Simulation summary

BeCdGeS₄ (I4̄) / r²SCAN+D3(BJ) / relative permittivity ε<sub>r</sub> (electronic contribution, averaged over directions): 5.605 / directionally averaged long-wavelength refractive index: 2.368 / n<sub>e</sub> − n<sub>o</sub>: -0.031
Ca<sub>2</sub>ZnO<sub>3</sub> (#71) / DFT (PBEsol) (remark: doubtful) / relative permittivity ε<sub>r</sub> (electronic contribution, averaged over directions): 4.573 / directionally averaged long-wavelength refractive index: 2.139
MgHfF<sub>6</sub> (#225) / DFT-LDA / relative permittivity ε<sub>r</sub> (electronic contribution, averaged over directions): 2.008 / directionally averaged long-wavelength refractive index: 1.417 / n<sub>e</sub> − n<sub>o</sub>: 0.000 / lowest ω<sub>opt</sub>(Γ) (< 0 if imaginary): -54.05 1/cm
LiNbO3-type ZnGeO<sub>3</sub>, +2% strain applied along the [11-20] axis / r²SCAN+D3(BJ) / relative permittivity ε<sub>r</sub> (electronic contribution, averaged over directions): 4.340 / directionally averaged long-wavelength refractive index: 2.083
Ba<sub>4</sub>P<sub>2</sub>O (#64) / AK13 / relative permittivity ε<sub>r</sub> (electronic contribution, averaged over directions): 5.923 / directionally averaged long-wavelength refractive index: 2.434
InAl4SbP4 (Cm) / DFT (PBEsol) (remark: doubtful) / relative permittivity ε<sub>r</sub> (electronic contribution, averaged over directions): 9.703 / directionally averaged long-wavelength refractive index: 3.115
NaAgC<sub>2</sub> (#123) / r2SCAN meta-GGA / relative permittivity ε<sub>r</sub> (electronic contribution, averaged over directions): 3.882 / directionally averaged long-wavelength refractive index: 1.970
ScCl<sub>3</sub> (#221) / EV93 / relative permittivity ε<sub>r</sub> (electronic contribution, averaged over directions): 3.342 / directionally averaged long-wavelength refractive index: 1.828 / n<sub>e</sub> − n<sub>o</sub>: 0.000
MgPbSe<sub>2</sub> (#31) / DFT (PBEsol) (remark: doubtful) / relative permittivity ε<sub>r</sub> (electronic contribution, averaged over directions): 9.411 / directionally averaged long-wavelength refractive index: 3.068
ordered In<sub>0.4</sub>Al<sub>0.6</sub>P<sub>0.2</sub>As<sub>0.8</sub> (#119), +1.2% shear deformation between [001] and [100] / DFT (PBEsol) (remark: doubtful) / relative permittivity ε<sub>r</sub> (electronic contribution, averaged over directions): 10.93 / directionally averaged long-wavelength refractive index: 3.306
ordered CdGe<sub>0.5</sub>Si<sub>0.5</sub>P<sub>2</sub> (#82) / DFT (PBEsol) / relative permittivity ε<sub>r</sub> (electronic contribution, averaged over directions): 11.91 / directionally averaged long-wavelength refractive index: 3.451
BiAuTe<sub>2</sub> (#166) / DFT (PBEsol) (remark: doubtful) / relative permittivity ε<sub>r</sub> (electronic contribution, averaged over directions): 14.51 / directionally averaged long-wavelength refractive index: 3.808
Mg2Zn2S3Te (Amm2), at 4 GPa / DFT (PBEsol) (remark: doubtful) / relative permittivity ε<sub>r</sub> (electronic contribution, averaged over directions): 5.776 / directionally averaged long-wavelength refractive index: 2.403
Na2AcYTeS3 (Pm) / DFT (PBEsol) / relative permittivity ε<sub>r</sub> (electronic contribution, averaged over directions): 5.971 / directionally averaged long-wavelength refractive index: 2.443
RbICl2 (P63/mmc) / DFT (PBEsol) / relative permittivity ε<sub>r</sub> (electronic contribution, averaged over directions): 2.572 / directionally averaged long-wavelength refractive index: 1.604 / n<sub>e</sub> − n<sub>o</sub>: 0.446
K<sub>2</sub>AuAs (#63) / r2SCAN meta-GGA (remark: doubtful) / relative permittivity ε<sub>r</sub> (electronic contribution, averaged over directions): 6.453 / directionally averaged long-wavelength refractive index: 2.540
K<sub>2</sub>NaH<sub>2</sub>F (#63) / r2SCAN meta-GGA / relative permittivity ε<sub>r</sub> (electronic contribution, averaged over directions): 2.427 / directionally averaged long-wavelength refractive index: 1.558
K<sub>2</sub>HSI (#11) / r2SCAN meta-GGA / relative permittivity ε<sub>r</sub> (electronic contribution, averaged over directions): 2.724 / directionally averaged long-wavelength refractive index: 1.651
ordered CuBS<sub>0.5</sub>TeSe<sub>0.5</sub> (#5) / r2SCAN meta-GGA (remark: doubtful) / relative permittivity ε<sub>r</sub> (electronic contribution, averaged over directions): 9.838 / directionally averaged long-wavelength refractive index: 3.136
Mg4SbAs7 (P1) / DFT (PBEsol) (remark: doubtful) / relative permittivity ε<sub>r</sub> (electronic contribution, averaged over directions): 9.963 / directionally averaged long-wavelength refractive index: 3.156
MgGa<sub>2</sub>Se<sub>4</sub> (#111) / DFT (PBEsol) (remark: doubtful) / relative permittivity ε<sub>r</sub> (electronic contribution, averaged over directions): 6.976 / average κ<sub>L</sub> at 300 K: 8.117 W/m·K / 300 K lattice thermal conductivity (LTC) transverse to the c axis: 9.909 W/m·K / lattice contribution to the c-axis thermal conductivity at 300 K: 4.532 W/m·K / isotropic average of the lattice thermal conductivity tensor at 300 K in the absence of isotopic disorder: 8.386 W/m·K / directionally averaged long-wavelength refractive index: 2.641
Li<sub>2</sub>AgPS<sub>4</sub> (#121) / r²SCAN+D4 / relative permittivity ε<sub>r</sub> (electronic contribution, averaged over directions): 4.932 / directionally averaged long-wavelength refractive index: 2.221 / n<sub>e</sub> − n<sub>o</sub>: -0.180
LuSeF (#129) / r2SCAN meta-GGA / relative permittivity ε<sub>r</sub> (electronic contribution, averaged over directions): 6.224 / directionally averaged long-wavelength refractive index: 2.495
BaYCuSe<sub>3</sub> (#63), biaxially strained by -2% in the (001) plane / DFT (PBEsol) (remark: doubtful) / relative permittivity ε<sub>r</sub> (electronic contribution, averaged over directions): 8.140 / directionally averaged long-wavelength refractive index: 2.853